First-principles data

Task: estimate the transition-state theory on rev-vdW-DF2//r²SCAN+rVV10 result for the reaction O-[C3H9Si]* + Ru(EtCp)(NC4H4) → O-Ru(NC4H4)* + [C3H9Si]EtCp (Ru(EtCp)(NC4H4) = (ethylcyclopentadienyl)(pyrrolyl)ruthenium) at a full inhibitor layer of (dimethylamino)trimethylsilane (bound by SiMe3(NMe2) + H* → SiC3H9* + C2H7N; 2.8 per nm²) on a-SiO2 with a surface OH coverage of 4.1 per nm² (A = 1.45 nm², P = 10 Pa) (remark: not checked against measurements; from a constrained structure, not a true saddle; one patch of a glass that a learned potential made; the slab has a lower form; with estimated vibrations).
Answer: log10 of the rate constant of the reaction from the adsorbed state in s⁻¹ (250 °C) -31.5

Task: estimate the transition-state theory on optB88-vdW//r²SCAN+rVV10 result for the reaction Mo(C6H6)2 → Mo(C6H6)* + C6H6* at a full inhibitor layer of butanethiol (bound by BuSH → C4H9S* + ½ H2; 6.1 per nm²), less one molecule per cell, on clean W(110) (A = 1.48 nm², P = 10 Pa) (remark: not checked against measurements; from a constrained structure, not a true saddle; the inhibitors move aside, over an unknown barrier; the reference layer relaxed to a lower form; the top may be a constrained point on the way into the layer; with estimated vibrations).
Answer: log10 of the rate constant of the reaction from the adsorbed state in s⁻¹ (250 °C) -43.2

Task: estimate the transition-state theory on rev-vdW-DF2//r²SCAN+rVV10 result for the reaction Ru(tmm)(CO)3 → Ru(tmm)(CO)2* + CO* (Ru(tmm)(CO)3 = tricarbonyl(trimethylenemethane)ruthenium) at a full inhibitor layer of aniline (bound by aniline → C6H6N* + ½ H2; 5.4 per nm²) on clean Cu(111) (A = 1.48 nm², P = 10 Pa) (remark: not checked against measurements; a higher saddle may lie on the way; a surface atom is drawn up, over an unknown barrier; an unconfirmed saddle; with estimated vibrations).
Answer: log10 of the rate constant of the reaction from the adsorbed state in s⁻¹ (250 °C) -8.2, log10 of the reverse rate constant in s⁻¹ (250 °C) 9.9 and log10 of the forward rate per site in s⁻¹, ignoring the reverse reaction (250 °C) -19.8

Q: What does transition-state theory on optB88-vdW//r²SCAN+rVV10 give for the reaction O-H* + MoO2Cl2 → O-MoO2Cl* + HCl at a full inhibitor layer of octylphosphonic acid (bound by OctPO3H2 → OctPO3H2*; 4.5 per nm²), less one molecule per cell, on a-Al2O3 with a surface OH coverage of 7.2 per nm² (A = 1.11 nm², P = 10 Pa) (remark: not checked against measurements; from a constrained structure, not a true saddle; one patch of a glass that a learned potential made; the reference layer relaxed to a lower form; the slab has a lower form; the top may be a constrained point on the way into the layer; with estimated vibrations)?
A: The log10 of the rate constant of the reaction from the adsorbed state in s⁻¹ (400 °C) is 4.8.

Q: What does transition-state theory on optB88-vdW//r²SCAN+rVV10 give for the reaction O-H* + Mo(NtBu)2(NMe2)2 → O-Mo(NtBu)(NHtBu)(NMe2)2* (Mo(NtBu)2(NMe2)2 = bis(tert-butylimido)bis(dimethylamido)molybdenum) on a-HfO2 with a surface OH coverage of 6.7 per nm² (A = 2.39 nm², P = 10 Pa) (remark: r2SCAN+rVV10 missed its lab check on sticking probabilities; one patch of a glass that a learned potential made; with estimated vibrations)?
A: The log10 of the rate constant of the reaction from the adsorbed state in s⁻¹ (250 °C) is 10.8.

Q: What does transition-state theory on rev-vdW-DF2//r²SCAN+rVV10 give for the reaction Ru(tmm)(CO)3 → Ru(tmm)(CO)2* + CO (Ru(tmm)(CO)3 = tricarbonyl(trimethylenemethane)ruthenium) at a full inhibitor layer of 3-hexyne (bound by hexyne + H* → C6H11*; 3.1 per nm²) on TiN(111) ending in a complete oxygen layer at the would-be nitrogen sites, with every third O atom bonded to H (A = 1.62 nm², P = 10 Pa) (remark: not checked against measurements; from a constrained structure, not a true saddle; with estimated vibrations)?
A: The log10 of the rate constant of the reaction from the adsorbed state in s⁻¹ (250 °C) is -44.2.

Task: estimate the transition-state theory on r²SCAN+rVV10 result for the reaction [C2H5O]* + HfCl4 → Cl* + [C2H5O]HfCl3 at a full inhibitor layer of ethanol (bound by EtOH → C2H5O* + ½ H2; 5.7 per nm²) on clean Ru(0001) (A = 1.57 nm², P = 10 Pa) (remark: not checked against measurements; a lower path may exist; from a constrained structure, not a true saddle; the top may be a constrained point on the way into the layer; with estimated vibrations).
Answer: log10 of the rate constant of the reaction from the adsorbed state in s⁻¹ (250 °C) 9.7